Calculated properties

Compound	Symmetry	Functional	Averaged LO-phonon energy E_LO [meV]
CaBe2P2	P-3m1	r2SCAN	51
orthorhombic FeSi2	-	r2SCAN	57
CaMg2Sb2	P-3m1	r2SCAN+rVV10 and r2SCAN	28
SrYCuS3	Cmcm	r2SCAN	32
TaAsO4	P-1	r2SCAN	76
Rb2Pd3Se4	Fddd	r2SCAN+rVV10 and r2SCAN	11
defect chalcopyrite ZnIn2Se4	-	r2SCAN+rVV10 and r2SCAN	25
ZnBeTe2	P-4m2	r2SCAN+rVV10 and r2SCAN	34